Q: What does harmonic transition-state theory on optB88-vdW//rev-vdW-DF2 give for loss of one H from BH2OC(CH3)(CHC(CH3)(O))* to form BHOC(CH3)(CHC(CH3)(O))* and H* on molybdenum (321) (remark: the same calculation in rev-vdW-DF2 missed its lab check on barriers)?
A: The log10 of the forward rate constant in s⁻¹ (200 °C) is 11.5, the log10 of the forward rate constant in s⁻¹ (300 °C) is 11.8, the log10 of the forward rate constant in s⁻¹ (400 °C) is 12.0, the log10 of the backward rate constant in s⁻¹ (300 °C, per site at unit coverages) is 5.8 and the log10 of the reaction probability per collision from the gas (300 °C) is 0.0.

Task: estimate the harmonic transition-state theory on optB88-vdW//rev-vdW-DF2 result for the reaction BH2OC(CH3)(CHC(CH3)(O))* → acac* + BH2* on Rh(111) (acac: acetylacetonate) (remark: the same calculation in rev-vdW-DF2 missed its lab check on barriers).
Answer: log10 of the forward rate constant in s⁻¹ (200 °C) 7.4, log10 of the forward rate constant in s⁻¹ (300 °C) 8.3, log10 of the forward rate constant in s⁻¹ (400 °C) 9.0, log10 of the backward rate constant in s⁻¹ (300 °C, per site at unit coverages) 8.2 and log10 of the reaction probability per collision from the gas (300 °C) 0.0

Q: What does harmonic transition-state theory on optB88-vdW//rev-vdW-DF2 give for the reaction Ir(cod)* + O* → Ir(cyclo[CCH2CH2CHCHCH2CH2CH])* + OH* on Ir(211) (cod: 1,5-cyclooctadiene) (remark: the same calculation in rev-vdW-DF2 missed its lab check on barriers)?
A: The log10 of the forward rate constant in s⁻¹ (200 °C, per site at unit coverages) is 1.2, the log10 of the forward rate constant in s⁻¹ (300 °C, per site at unit coverages) is 3.3, the log10 of the forward rate constant in s⁻¹ (400 °C, per site at unit coverages) is 4.7 and the log10 of the backward rate constant in s⁻¹ (300 °C, per site at unit coverages) is 1.3.

Task: estimate the harmonic transition-state theory on RPBE//rev-vdW-DF2 result for the reaction Ru(hfac)* + O* → Ru* + CF3C(O)2CHC(CF3)O* on Ru(0001) (hfac: hexafluoroacetylacetonate) (remark: the saddle is only one stage's, and another may be higher; a lower path, on which other bonds change too, may exist; the barrier may be far too high, as the path may not begin at the reactant's lowest pose; DFT didn't follow the whole path).
Answer: log10 of the forward rate constant in s⁻¹ (200 °C, per site at unit coverages) -4.8, log10 of the forward rate constant in s⁻¹ (300 °C, per site at unit coverages) -1.6, log10 of the forward rate constant in s⁻¹ (400 °C, per site at unit coverages) 0.7 and log10 of the backward rate constant in s⁻¹ (300 °C, per site at unit coverages) 5.4

Q: What does harmonic transition-state theory on RPBE//rev-vdW-DF2 give for the reaction Ru(chd)* → Ru* + chd* on Al-terminated RuAl(100) (chd: 1,3-cyclohexadiene) (remark: only an estimate, as no saddle converged)?
A: The log10 of the forward rate constant in s⁻¹ (200 °C) is -5.3, the log10 of the forward rate constant in s⁻¹ (300 °C) is -2.2, the log10 of the forward rate constant in s⁻¹ (400 °C) is -0.1 and the log10 of the backward rate constant in s⁻¹ (300 °C, per site at unit coverages) is 5.8.

Q: What does harmonic transition-state theory on RPBE//rev-vdW-DF2 give for the elementary step CH3CHCO* + * → CH2CHCO* + H* on Co(0001)?
A: The log10 of the forward rate constant in s⁻¹ (200 °C) is 5.6, the log10 of the forward rate constant in s⁻¹ (300 °C) is 6.9, the log10 of the forward rate constant in s⁻¹ (400 °C) is 7.7, the log10 of the backward rate constant in s⁻¹ (300 °C, per site at unit coverages) is 6.8 and the log10 of the reaction probability per collision from the gas (300 °C) is -7.9.

Q: What does harmonic transition-state theory on optB88-vdW//rev-vdW-DF2 give for Zn(C2H5)* dissociation into Zn* and C2H5* on Ni(111) (remark: the same calculation in rev-vdW-DF2 missed its lab check on barriers)?
A: The log10 of the forward rate constant in s⁻¹ (200 °C) is 4.5, the log10 of the forward rate constant in s⁻¹ (300 °C) is 5.8, the log10 of the forward rate constant in s⁻¹ (400 °C) is 6.8 and the log10 of the backward rate constant in s⁻¹ (300 °C, per site at unit coverages) is 7.3.